First-principles data

wurtzite BeO, Rh substituting for Be (Rh_Be)
functional: DFT (r2SCAN)
Bader charge of the Rh atom (defect charge -3): -0.82 e